Relaxed structures from a DFT study of Sc on Al's site in Al7BN8 (Cm)

They can include metastable forms and reference structures, such as a clean host or a free molecule. Learned potentials proposed many of the starting structures, and made any amorphous part.

A periodic cell (Al41B6N48Sc, charge -4), relaxed in r2SCAN with forces of up to 0.39 eV/Å left:
96
Lattice="9.7657 0 0.0055 4.8829 -9.1373 0.0027 -0.0177 0 -10.5579" pbc="T T T"
Al 9.77 -6.104 -10.551
N 12.874 -6.142 -10.494
Al 9.864 -3.064 -10.517
Al 4.883 -3.025 -10.542
N 7.991 -2.996 -10.496
N 5.575 -7.62 -9.833
Al 7.421 -7.642 -9.744
Al 2.501 -1.502 -9.703
N 10.39 -1.523 -9.658
Al 12.296 -7.716 -9.564
N 10.377 -7.607 -9.638
Al 2.482 -4.635 -9.601
N 10.363 -4.607 -9.61
N 5.475 -4.536 -9.613
Al 7.363 -4.503 -9.603
N 5.527 -1.531 -9.635
Al 7.445 -1.418 -9.565
Sc 4.889 -7.708 -7.915
N 7.899 -7.732 -7.877
Al 4.983 -1.508 -7.86
Al 9.737 -1.506 -7.884
N 3.073 -1.421 -7.877
Al 9.858 -7.609 -7.847
N 3.005 -4.621 -7.764
Al 4.919 -4.562 -7.823
N 7.895 -4.495 -7.768
Al 9.795 -4.537 -7.835
N 12.59 -7.252 -7.684
N 7.852 -1.858 -7.696
Al 12.315 -9.133 -7.145
B 2.489 -0.055 -7.053
N 10.44 -9.133 -6.992
N 10.498 -6.025 -6.966
B 12.16 -6 -6.951
N 5.668 -3.059 -6.987
B 7.327 -3.12 -6.963
Al 2.479 -2.976 -6.963
N 10.4 -3.025 -6.996
N 0.908 -0.154 -6.964
Al 7.384 -6.139 -6.944
N 5.557 -6.008 -6.922
N 3.013 -0.009 -5.598
N 7.873 -3.103 -5.355
Al 9.749 -9.135 -5.253
N 12.929 -9.136 -5.328
N 12.745 -6.029 -5.34
Al 9.778 -3.04 -5.263
Al 4.888 -6.081 -5.234
N 7.997 -6.148 -5.193
Al 9.862 -6.081 -5.221
N 3.113 -2.988 -5.216
Al 4.987 -3.044 -5.243
Al 0.169 -0.028 -5.249
N 5.527 -7.603 -4.359
N 10.41 -7.62 -4.371
Al 12.282 -7.638 -4.409
N 5.526 -1.514 -4.373
Al 7.398 -1.498 -4.415
Al 7.457 -7.75 -4.269
N 5.486 -4.574 -4.317
Al 7.369 -4.631 -4.322
Al 2.49 -4.497 -4.323
N 10.372 -4.537 -4.322
N 10.412 -1.56 -4.335
Al 2.574 -1.398 -4.267
Al 9.746 -7.669 -2.612
N 12.836 -7.741 -2.578
Al 5.001 -7.623 -2.578
Al 4.933 -4.52 -2.552
Al 4.864 -1.47 -2.613
Al 9.877 -1.534 -2.571
N 7.951 -1.407 -2.583
N 7.915 -4.613 -2.487
Al 9.823 -4.604 -2.548
N 3.028 -4.515 -2.484
N 7.87 -7.265 -2.405
N 2.991 -1.883 -2.41
Al 2.585 -0.008 -1.909
N 5.736 0 -1.764
B 7.367 -0.008 -1.794
Al 12.267 -6.166 -1.687
N 10.421 -6.14 -1.722
N 5.684 -6.028 -1.739
B 7.353 -6.002 -1.681
B 2.463 -3.132 -1.672
N 10.564 -3.1 -1.696
N 5.533 -2.993 -1.713
Al 7.377 -2.975 -1.685
N 0.7 -0.016 -1.744
N 7.866 -0.005 -0.317
N 7.893 -6.011 -0.089
N 2.999 -3.112 -0.075
N 3.174 -0.022 -0.074
Al 5.002 -6.065 -0.008
Al 5.049 -0.007 -0.01
Al 9.749 -0.012 -0.017

A periodic cell (Al41B6N48Sc, charge -3, atomic moments summing to 0.4 μB), relaxed in r2SCAN with forces of up to 0.37 eV/Å left:
96
Lattice="9.7657 0 0.0055 4.8829 -9.1373 0.0027 -0.0177 0 -10.5579" pbc="T T T"
Al 9.775 -6.1 -10.549
N 12.885 -6.136 -10.504
Al 9.878 -3.055 -10.518
Al 4.888 -3.027 -10.539
N 8.003 -3.002 -10.504
Al 9.711 -0.013 -10.546
N 5.578 -7.623 -9.822
Al 7.421 -7.641 -9.706
Al 2.503 -1.496 -9.669
Al 12.297 -7.706 -9.57
N 10.377 -7.603 -9.64
Al 2.487 -4.629 -9.616
N 10.368 -4.603 -9.617
N 5.479 -4.539 -9.622
Al 7.367 -4.51 -9.618
N 5.527 -1.534 -9.636
N 10.397 -1.522 -9.647
Al 7.445 -1.429 -9.571
Sc 4.892 -7.719 -7.907
Al 4.992 -1.513 -7.858
Al 9.733 -1.496 -7.879
N 7.91 -7.734 -7.841
Al 9.867 -7.605 -7.847
N 3.006 -4.619 -7.778
Al 4.921 -4.566 -7.832
N 7.897 -4.497 -7.783
Al 9.797 -4.531 -7.842
N 3.081 -1.414 -7.839
N 12.591 -7.253 -7.692
N 7.848 -1.858 -7.7
Al 12.326 -9.134 -7.156
N 10.449 -9.133 -7.001
Al 7.379 -6.125 -6.956
N 10.5 -6.021 -6.97
B 12.156 -6.001 -6.962
N 5.668 -3.063 -6.989
B 7.318 -3.118 -6.971
Al 2.474 -2.99 -6.972
N 10.397 -3.022 -6.996
B 2.49 -0.068 -7.004
N 5.553 -6.008 -6.924
N 0.927 -0.158 -6.935
N 3.026 -0.01 -5.501
N 7.863 -3.099 -5.36
N 12.736 -6.033 -5.345
Al 9.765 -3.042 -5.27
Al 4.899 0.001 -5.281
N 8.035 0 -5.331
Al 4.875 -6.078 -5.243
N 7.996 -6.128 -5.207
Al 9.863 -6.076 -5.228
N 3.11 -3.009 -5.227
Al 4.986 -3.049 -5.249
Al 0.149 -0.03 -5.245
N 5.512 -7.602 -4.356
N 10.393 -7.626 -4.369
Al 12.273 -7.639 -4.417
N 5.51 -1.508 -4.37
Al 7.389 -1.5 -4.422
Al 7.417 -7.676 -4.311
N 5.484 -4.577 -4.321
Al 7.365 -4.621 -4.33
Al 2.485 -4.508 -4.329
N 10.37 -4.535 -4.327
N 10.398 -1.562 -4.329
Al 2.535 -1.473 -4.306
N 12.82 -7.736 -2.582
Al 4.977 -7.629 -2.576
Al 9.799 -7.628 -2.598
Al 9.833 -4.588 -2.554
Al 4.944 -4.533 -2.558
Al 4.917 -1.51 -2.599
Al 9.852 -1.528 -2.567
N 7.934 -1.412 -2.586
N 7.922 -4.648 -2.493
N 3.035 -4.482 -2.489
N 7.9 -7.352 -2.445
N 3.021 -1.794 -2.448
Al 2.541 -0.007 -1.806
N 5.708 0 -1.774
B 7.353 -0.005 -1.798
N 5.698 -6.053 -1.749
N 10.431 -6.115 -1.718
Al 12.274 -6.143 -1.687
B 7.356 -6.042 -1.698
B 2.471 -3.091 -1.685
N 10.58 -3.075 -1.706
N 5.545 -3.017 -1.708
Al 7.388 -2.999 -1.685
N 0.678 -0.016 -1.729
N 7.847 -0.005 -0.32
N 7.898 -6.038 -0.105
N 3.004 -3.086 -0.089
Al 5.014 -6.072 -0.007
N 3.174 -0.017 -0.036
Al 5.052 -0.007 -0.001

A periodic cell (Al41B6N48Sc), relaxed in r2SCAN with forces of up to 0.34 eV/Å left:
96
Lattice="9.7657 0 0.0055 4.8829 -9.1373 0.0027 -0.0177 0 -10.5579" pbc="T T T"
Al 5.001 -6.105 -10.542
N 12.897 -6.079 -10.54
Al 9.747 -6.048 -10.549
Al 4.864 -3.094 -10.549
N 8.015 -3.063 -10.542
Al 9.885 -3.037 -10.539
N 3.036 -0.004 -10.528
N 5.457 -7.647 -9.632
Al 7.343 -7.646 -9.636
Al 12.272 -7.541 -9.611
Al 2.484 -4.597 -9.647
N 5.49 -4.582 -9.633
N 10.374 -4.561 -9.632
Al 7.366 -4.546 -9.644
Al 7.389 -1.601 -9.612
Al 2.46 -1.498 -9.637
N 10.338 -1.494 -9.629
N 10.412 -7.436 -9.546
N 5.528 -1.704 -9.549
Al 4.951 -4.592 -7.858
Al 9.835 -4.55 -7.855
N 7.909 -7.741 -7.793
Al 4.95 -7.607 -7.847
Al 9.828 -7.598 -7.819
N 12.806 -7.487 -7.775
N 3.033 -4.695 -7.802
N 7.917 -4.449 -7.8
N 7.921 -1.658 -7.777
Al 4.947 -1.543 -7.82
Al 9.831 -1.534 -7.844
N 3.028 -1.404 -7.795
N 5.54 -6.097 -6.988
Al 7.377 -6.091 -6.978
N 10.59 -6.066 -6.992
B 12.217 -6.083 -6.981
Al 2.492 -3.052 -6.979
N 5.706 -3.075 -6.994
B 7.333 -3.061 -6.983
N 10.421 -3.044 -6.986
N 0.819 -0.002 -7.014
B 2.448 -0.004 -6.997
N 5.536 -0.001 -7.005
Al 7.378 -0.003 -6.98
N 12.75 -6.087 -5.391
N 7.867 -3.057 -5.393
N 2.981 -0.004 -5.402
Al 4.88 -6.096 -5.274
N 8.015 -6.09 -5.253
Al 9.889 -6.072 -5.256
N 3.132 -3.053 -5.255
Al 5.006 -3.069 -5.258
Al 9.762 -3.046 -5.271
Al 0.126 -0.001 -5.26
Al 4.88 -0.003 -5.287
N 8.015 -0.003 -5.254
N 5.501 -7.593 -4.361
Al 7.378 -7.586 -4.374
N 10.378 -7.625 -4.393
Al 12.258 -7.643 -4.375
Al 7.377 -4.606 -4.36
Al 2.494 -4.539 -4.363
Al 2.495 -1.557 -4.376
N 5.496 -1.516 -4.395
Al 7.376 -1.499 -4.378
N 10.383 -1.547 -4.359
N 5.497 -4.604 -4.347
N 10.38 -4.537 -4.345
Al 4.961 -7.623 -2.588
Al 9.835 -7.585 -2.626
Al 4.957 -4.564 -2.575
Al 9.839 -4.577 -2.573
Al 4.953 -1.556 -2.628
Al 9.845 -1.518 -2.585
N 12.819 -7.731 -2.536
N 7.921 -7.494 -2.525
N 7.922 -4.699 -2.516
N 3.04 -4.444 -2.519
N 3.038 -1.649 -2.528
N 7.939 -1.415 -2.539
N 5.765 -0.001 -1.947
B 7.34 -0.003 -1.801
N 5.713 -6.096 -1.738
B 7.34 -6.094 -1.718
N 10.425 -6.096 -1.713
Al 12.269 -6.097 -1.701
B 2.457 -3.049 -1.72
N 5.542 -3.044 -1.714
Al 7.386 -3.047 -1.703
N 10.596 -3.044 -1.735
N 0.639 -0.002 -1.72
Al 2.481 -0.003 -1.708
N 7.867 -6.098 -0.119
N 2.984 -3.044 -0.121
N 7.794 -0.003 -0.114
Sc 5.13 -0.001 -0.002
Al 9.733 -0.002 0.002

A periodic cell (Al41B6N48Sc, charge +2), relaxed in r2SCAN with forces of up to 0.25 eV/Å left:
96
Lattice="9.7657 0 0.0055 4.8829 -9.1373 0.0027 -0.0177 0 -10.5579" pbc="T T T"
Sc 5.602 0.001 -10.552
Al 5.041 -6.085 -10.524
N 12.937 -6.069 -10.527
Al 9.778 -6.046 -10.52
Al 4.894 -3.092 -10.522
N 8.054 -3.07 -10.53
Al 9.924 -3.053 -10.521
Al 0.063 0 -10.538
N 5.566 -7.654 -9.656
Al 7.472 -7.613 -9.719
Al 2.589 -1.526 -9.722
N 10.448 -1.483 -9.653
Al 2.514 -4.587 -9.631
N 5.524 -4.57 -9.609
Al 7.397 -4.553 -9.628
N 10.407 -4.568 -9.607
Al 12.354 -7.454 -9.522
N 10.479 -7.439 -9.511
N 5.596 -1.698 -9.515
Al 7.472 -1.685 -9.524
N 7.941 -7.755 -7.852
N 3.06 -1.385 -7.855
Al 5.022 -7.606 -7.849
Al 9.855 -7.614 -7.791
N 3.057 -4.711 -7.791
Al 4.978 -4.576 -7.834
Al 9.861 -4.561 -7.831
N 7.941 -4.429 -7.788
Al 4.973 -1.524 -7.794
Al 9.904 -1.53 -7.846
N 12.87 -7.498 -7.738
N 7.986 -1.642 -7.74
N 5.732 -9.136 -7.016
N 5.564 -6.09 -6.985
Al 7.4 -6.08 -7.009
N 10.607 -6.088 -6.959
Al 2.516 -3.06 -7.012
N 5.724 -3.048 -6.961
N 10.447 -3.047 -6.982
B 2.461 -0.001 -7.029
B 12.228 -6.082 -6.943
B 7.345 -3.059 -6.945
N 5.554 0 -6.944
Al 7.399 -0.001 -6.95
N 12.721 -6.101 -5.362
N 7.839 -3.04 -5.365
N 2.972 -0.001 -5.415
Al 4.85 -6.076 -5.289
N 8.022 -6.081 -5.285
N 3.139 -3.057 -5.288
Al 9.732 -3.062 -5.285
Al 0.081 0.001 -5.279
Al 9.892 -6.096 -5.221
Al 5.01 -3.042 -5.223
Al 4.866 -0.001 -5.227
N 7.978 -0.001 -5.215
Al 7.302 -7.554 -4.467
Al 2.419 -1.585 -4.47
N 5.441 -7.587 -4.397
Al 7.356 -4.606 -4.373
Al 2.474 -4.534 -4.376
N 10.323 -1.549 -4.395
Al 12.233 -7.659 -4.327
N 5.477 -4.597 -4.337
N 10.36 -4.541 -4.335
Al 7.351 -1.481 -4.329
N 10.337 -7.654 -4.242
N 5.454 -1.484 -4.244
Al 5.052 -7.575 -2.602
Al 9.542 -7.493 -2.567
N 7.692 -7.352 -2.618
Al 9.81 -4.603 -2.568
Al 4.928 -4.535 -2.57
N 2.806 -1.787 -2.62
Al 4.657 -1.644 -2.569
Al 9.936 -1.562 -2.6
N 12.852 -7.797 -2.466
N 7.893 -4.656 -2.528
N 3.011 -4.483 -2.531
N 7.971 -1.343 -2.468
Al 2.471 -0.001 -1.903
B 7.267 -6.026 -1.786
B 2.383 -3.115 -1.788
N 10.412 -6.143 -1.696
Al 12.266 -6.118 -1.674
N 5.669 -6.032 -1.721
N 10.552 -3.106 -1.718
N 5.529 -2.993 -1.698
Al 7.383 -3.022 -1.677
N 0.641 0.001 -1.729
B 7.926 -0.001 -1.746
N 9.317 -9.136 -1.571
N 3.343 -0.001 -0.245
N 7.902 -6.072 -0.142
N 3.018 -3.068 -0.145
N 7.871 -0.001 -0.137

A periodic cell (Al41B6N48Sc, charge -2), relaxed in r2SCAN with forces of up to 0.28 eV/Å left:
96
Lattice="9.7657 0 0.0055 4.8829 -9.1373 0.0027 -0.0177 0 -10.5579" pbc="T T T"
Al 4.993 -6.108 -10.52
Al 9.763 -6.059 -10.525
N 12.89 -6.13 -10.502
Al 4.881 -3.079 -10.528
N 8.008 -3.008 -10.504
Al 9.877 -3.029 -10.518
N 3.075 -0.001 -10.511
Al 9.639 0 -10.477
N 5.489 -7.627 -9.628
Al 7.362 -7.646 -9.615
Al 2.484 -4.62 -9.626
N 5.488 -4.579 -9.622
N 10.371 -4.559 -9.619
Al 7.367 -4.517 -9.621
Al 2.48 -1.494 -9.619
N 10.371 -1.51 -9.623
Al 12.331 -7.686 -9.513
N 10.428 -7.439 -9.528
N 5.547 -1.699 -9.534
Al 7.45 -1.451 -9.516
Al 4.859 -7.659 -7.863
Al 9.741 -1.478 -7.859
N 7.93 -7.755 -7.769
Al 9.863 -7.587 -7.799
N 3.02 -4.621 -7.786
Al 4.931 -4.613 -7.842
N 7.907 -4.517 -7.782
Al 9.816 -4.527 -7.839
Al 4.983 -1.552 -7.804
N 3.052 -1.389 -7.775
N 12.751 -7.27 -7.659
N 7.867 -1.869 -7.663
Al 7.452 -0.001 -7.17
N 5.52 -6.131 -6.984
Al 7.358 -6.131 -6.965
N 10.558 -6.017 -6.963
N 5.675 -3.122 -6.966
Al 2.473 -3.008 -6.968
N 10.401 -3.006 -6.981
N 0.849 0.001 -6.991
B 2.465 -0.001 -6.991
N 5.57 0 -7.011
B 12.212 -6.01 -6.945
B 7.329 -3.131 -6.948
N 3.003 0 -5.378
Al 4.87 -6.1 -5.266
N 12.744 -6.03 -5.342
N 7.861 -3.108 -5.346
Al 9.752 -3.037 -5.263
Al 0.114 0 -5.266
Al 4.907 -0.002 -5.303
N 8.01 0 -5.327
N 7.993 -6.096 -5.227
Al 9.867 -6.053 -5.244
Al 4.985 -3.084 -5.247
N 3.111 -3.043 -5.23
Al 7.374 -7.596 -4.355
N 10.373 -7.612 -4.405
Al 12.258 -7.634 -4.433
Al 2.489 -1.543 -4.361
N 5.491 -1.526 -4.405
Al 7.376 -1.504 -4.435
N 5.501 -7.6 -4.348
N 5.484 -4.61 -4.319
Al 7.364 -4.615 -4.319
Al 2.481 -4.522 -4.322
N 10.366 -4.526 -4.317
N 10.382 -1.536 -4.345
N 12.814 -7.71 -2.605
Al 4.95 -7.631 -2.575
Al 9.829 -7.584 -2.636
Al 4.946 -1.554 -2.636
Al 9.834 -1.504 -2.571
N 7.932 -1.427 -2.607
N 7.915 -7.495 -2.509
N 7.916 -4.695 -2.477
Al 4.95 -4.563 -2.547
Al 9.832 -4.573 -2.545
N 3.034 -4.445 -2.481
N 3.031 -1.646 -2.515
N 5.736 0 -2.002
B 7.337 -0.001 -1.869
N 5.508 -9.136 -1.674
N 5.706 -6.095 -1.72
B 7.343 -6.083 -1.685
N 10.422 -6.104 -1.704
Al 12.271 -6.131 -1.674
B 2.46 -3.056 -1.691
N 5.542 -3.034 -1.706
Al 7.39 -3.009 -1.678
N 10.59 -3.04 -1.718
Al 2.474 -0.002 -1.671
N 7.742 0 -0.346
N 7.877 -6.084 -0.107
N 2.996 -3.055 -0.111
Sc 5.203 -0.001 -0.011

A periodic cell (Al41B6N48Sc, charge -1, atomic moments summing to 0.4 μB), relaxed in r2SCAN with forces of up to 0.27 eV/Å left:
96
Lattice="9.7657 0 0.0055 4.8829 -9.1373 0.0027 -0.0177 0 -10.5579" pbc="T T T"
Al 4.996 -6.104 -10.527
Al 9.754 -6.053 -10.532
N 12.891 -6.105 -10.513
Al 4.872 -3.084 -10.533
N 8.009 -3.033 -10.515
Al 9.879 -3.034 -10.524
N 3.049 -0.001 -10.514
Al 9.676 0 -10.509
N 5.469 -7.634 -9.623
Al 7.35 -7.643 -9.62
Al 12.303 -7.611 -9.556
Al 2.482 -4.606 -9.631
N 5.487 -4.579 -9.621
N 10.37 -4.559 -9.619
Al 7.365 -4.533 -9.627
Al 2.467 -1.496 -9.622
Al 7.421 -1.526 -9.559
N 10.351 -1.503 -9.62
N 10.423 -7.437 -9.532
N 5.541 -1.699 -9.536
N 7.917 -7.747 -7.776
Al 4.903 -7.632 -7.846
Al 9.842 -7.591 -7.805
N 3.027 -4.653 -7.79
Al 4.94 -4.599 -7.843
N 7.912 -4.486 -7.787
Al 9.824 -4.54 -7.841
Al 4.962 -1.546 -7.808
Al 9.785 -1.506 -7.843
N 3.037 -1.394 -7.779
N 12.775 -7.355 -7.699
N 7.891 -1.784 -7.703
Al 7.419 -0.001 -7.073
N 5.528 -6.113 -6.981
Al 7.366 -6.11 -6.966
N 10.572 -6.043 -6.972
B 12.214 -6.046 -6.955
N 5.689 -3.095 -6.975
B 7.33 -3.094 -6.957
Al 2.482 -3.029 -6.969
N 10.41 -3.024 -6.979
N 0.833 0 -6.995
B 2.458 -0.001 -6.989
N 5.556 0.001 -7.005
N 12.745 -6.056 -5.358
N 7.862 -3.083 -5.361
N 2.993 -0.001 -5.385
Al 4.874 -6.096 -5.264
Al 9.756 -3.042 -5.262
Al 0.118 0.001 -5.256
Al 4.895 0 -5.291
N 8.01 -0.001 -5.289
N 8.002 -6.093 -5.234
Al 9.876 -6.061 -5.245
Al 4.994 -3.077 -5.248
N 3.12 -3.045 -5.237
Al 7.375 -7.591 -4.359
N 10.376 -7.617 -4.395
Al 12.258 -7.638 -4.399
Al 2.49 -1.548 -4.363
N 5.492 -1.52 -4.397
Al 7.375 -1.501 -4.402
N 5.499 -7.595 -4.349
N 5.487 -4.606 -4.326
Al 7.368 -4.611 -4.334
Al 2.485 -4.528 -4.337
N 10.37 -4.531 -4.323
N 10.381 -1.541 -4.347
N 12.815 -7.718 -2.566
Al 4.954 -7.626 -2.575
Al 9.83 -7.585 -2.628
Al 4.952 -4.561 -2.554
Al 9.834 -4.576 -2.551
Al 4.947 -1.553 -2.63
Al 9.838 -1.511 -2.573
N 7.933 -1.421 -2.568
N 7.916 -7.496 -2.511
N 7.917 -4.698 -2.491
N 3.035 -4.441 -2.494
N 3.033 -1.645 -2.516
N 5.749 0.001 -1.969
B 7.337 -0.002 -1.832
N 5.708 -6.094 -1.724
B 7.341 -6.086 -1.696
N 10.424 -6.102 -1.704
Al 12.271 -6.111 -1.682
B 2.458 -3.053 -1.7
N 5.541 -3.035 -1.705
Al 7.387 -3.028 -1.684
N 10.591 -3.042 -1.721
N 0.627 0 -1.69
Al 2.473 -0.002 -1.685
N 7.765 0 -0.242
N 7.871 -6.091 -0.109
N 2.989 -3.048 -0.111
Sc 5.16 0 -0.001

A periodic cell (Al41B6N48Sc, charge +1, atomic moments summing to 0.7 μB), relaxed in r2SCAN with forces of up to 0.33 eV/Å left:
96
Lattice="9.7657 0 0.0055 4.8829 -9.1373 0.0027 -0.0177 0 -10.5579" pbc="T T T"
Al 4.929 -9.136 -10.523
Al 5.004 -6.093 -10.525
Al 9.752 -6.05 -10.54
N 12.903 -6.078 -10.532
Al 4.869 -3.088 -10.542
N 8.02 -3.061 -10.534
Al 9.887 -3.044 -10.522
N 3.04 -0.001 -10.521
Sc 5.114 -0.001 -10.538
N 5.469 -7.632 -9.613
Al 7.357 -7.637 -9.626
Al 12.291 -7.523 -9.592
Al 2.488 -4.594 -9.636
N 5.496 -4.571 -9.627
N 10.379 -4.566 -9.624
Al 7.371 -4.545 -9.633
Al 7.408 -1.615 -9.595
Al 2.474 -1.503 -9.629
N 10.351 -1.504 -9.611
N 10.433 -7.446 -9.542
N 5.55 -1.692 -9.545
Al 4.959 -4.588 -7.852
N 7.919 -7.736 -7.789
Al 4.961 -7.602 -7.827
Al 9.837 -7.598 -7.808
N 12.818 -7.493 -7.766
N 3.043 -4.7 -7.795
Al 9.843 -4.549 -7.849
N 7.926 -4.44 -7.792
N 7.934 -1.648 -7.769
Al 4.956 -1.54 -7.811
Al 9.844 -1.536 -7.825
N 3.038 -1.404 -7.791
N 5.548 -6.09 -6.979
Al 7.385 -6.083 -6.975
N 10.6 -6.066 -6.991
B 12.219 -6.081 -6.976
Al 2.502 -3.057 -6.977
N 5.717 -3.071 -6.993
B 7.336 -3.059 -6.979
N 10.431 -3.047 -6.976
N 0.829 0.001 -7.006
B 2.456 -0.002 -6.995
N 5.54 0 -6.992
Al 7.38 -0.001 -6.969
N 12.75 -6.089 -5.376
N 7.867 -3.051 -5.377
N 2.98 -0.002 -5.392
Al 4.875 -6.086 -5.274
Al 9.899 -6.064 -5.262
N 3.141 -3.054 -5.252
Al 5.017 -3.073 -5.263
Al 9.757 -3.052 -5.27
Al 0.118 0 -5.261
Al 4.883 -0.001 -5.273
N 8.023 -6.085 -5.25
N 8.012 -0.001 -5.241
N 5.483 -7.589 -4.364
Al 7.356 -7.576 -4.397
N 10.391 -7.615 -4.386
Al 12.264 -7.648 -4.366
Al 7.377 -4.602 -4.355
Al 2.494 -4.538 -4.358
Al 2.472 -1.563 -4.4
N 5.508 -1.522 -4.387
Al 7.382 -1.491 -4.368
N 10.366 -1.547 -4.362
N 5.498 -4.603 -4.34
N 10.381 -4.534 -4.337
Al 9.724 -7.491 -2.679
Al 4.839 -1.648 -2.681
Al 5.032 -7.606 -2.581
Al 4.952 -4.566 -2.571
Al 9.835 -4.573 -2.568
Al 9.916 -1.53 -2.579
N 12.839 -7.789 -2.484
N 7.847 -7.45 -2.536
N 7.919 -4.679 -2.509
N 3.037 -4.462 -2.513
N 2.961 -1.691 -2.538
N 7.958 -1.351 -2.485
N 5.26 0 -2.02
N 5.539 -9.136 -1.707
N 5.702 -6.075 -1.718
B 7.322 -6.07 -1.708
N 10.421 -6.102 -1.713
Al 12.266 -6.102 -1.682
B 2.439 -3.068 -1.711
N 10.584 -3.062 -1.716
N 5.538 -3.036 -1.716
Al 7.382 -3.038 -1.685
Al 2.514 -0.002 -1.712
B 7.811 0 -1.72
N 7.848 -0.001 -0.151
N 7.871 -6.093 -0.118
N 2.988 -3.046 -0.122

A periodic cell (Al41B6N48Sc, charge +4), relaxed in r2SCAN with forces of up to 0.44 eV/Å left:
96
Lattice="9.7657 0 0.0055 4.8829 -9.1373 0.0027 -0.0177 0 -10.5579" pbc="T T T"
Al 9.962 -6.166 -10.502
N 8.014 -3.082 -10.542
N 3.145 -0.087 -10.536
Al 2.517 -1.692 -9.782
N 10.538 -7.676 -9.697
Al 12.378 -7.645 -9.717
Al 2.523 -4.662 -9.656
Al 7.342 -1.554 -9.675
N 5.353 -7.684 -9.597
N 5.531 -4.59 -9.643
N 10.386 -4.594 -9.609
N 5.453 -1.595 -9.642
N 10.422 -1.497 -9.648
N 8.278 -6.104 -9.528
Al 7.349 -4.382 -9.459
Sc 7.124 -8.432 -8.935
N 8.307 -6.724 -8.394
Al 10.177 -7.514 -7.938
Al 4.937 -4.539 -7.868
Al 4.957 -1.485 -7.862
Al 9.784 -1.542 -7.896
Al 4.803 -7.528 -7.815
N 12.717 -7.46 -7.787
N 3.045 -4.686 -7.818
Al 9.833 -4.471 -7.824
N 7.892 -1.56 -7.824
N 2.985 -1.333 -7.784
N 7.912 -4.191 -7.692
N 5.763 -9.133 -7.033
N 10.351 -9.071 -7.022
Al 12.217 -9.12 -6.971
N 5.547 -6.074 -7.017
N 10.604 -5.989 -6.998
B 12.225 -6.034 -6.972
Al 7.342 -5.786 -6.961
Al 2.483 -3.098 -6.966
N 5.67 -2.999 -7.012
N 10.428 -2.978 -6.979
B 7.33 -2.941 -6.956
B 2.294 -0.464 -6.698
N 12.733 -6.082 -5.419
N 7.845 -2.989 -5.38
N 2.94 -0.08 -5.41
N 12.865 -9.129 -5.266
Al 4.862 -6.075 -5.28
N 7.997 -6.102 -5.312
Al 9.874 -6.081 -5.264
N 3.113 -3.052 -5.259
Al 4.989 -3.032 -5.255
Al 9.741 -3.023 -5.263
Al 4.868 -0.004 -5.287
Al 0.067 -0.002 -5.226
Al 7.334 -7.605 -4.456
N 5.474 -7.588 -4.391
N 10.337 -7.633 -4.382
Al 12.225 -7.638 -4.382
N 5.495 -4.589 -4.382
Al 7.367 -4.562 -4.42
Al 2.461 -4.548 -4.385
N 10.344 -4.539 -4.363
N 5.465 -1.485 -4.368
N 10.37 -1.535 -4.355
Al 2.469 -1.626 -4.289
Al 7.342 -1.474 -4.348
Al 4.911 -7.667 -2.617
Al 9.835 -7.616 -2.601
N 7.883 -7.463 -2.584
N 7.887 -4.773 -2.562
Al 9.833 -4.606 -2.587
N 3.014 -4.466 -2.557
Al 4.921 -4.546 -2.617
Al 4.944 -1.55 -2.587
Al 9.82 -1.53 -2.583
N 12.776 -7.76 -2.547
N 3.028 -1.674 -2.493
N 7.907 -1.425 -2.528
B 7.207 -6.118 -2.229
N 5.752 -6.115 -1.804
B 2.449 -3.101 -1.762
N 5.684 -0.015 -1.767
B 7.326 -0.039 -1.752
Al 7.364 -9.134 -1.7
N 10.39 -6.111 -1.699
Al 12.26 -6.114 -1.732
N 5.541 -3.071 -1.737
Al 7.367 -3.075 -1.715
N 10.575 -3.071 -1.748
N 0.654 -0.006 -1.742
N 3.012 -3.17 -0.172
N 7.874 -0.068 -0.178
Al 9.734 -0.049 -0.056
Al 5.062 -6.122 -0.011
N 12.95 -6.115 -0.021
Al 4.911 -3.1 -0.03
Al 9.905 -3.07 -0.003
Al 5.05 -0.038 -0.009
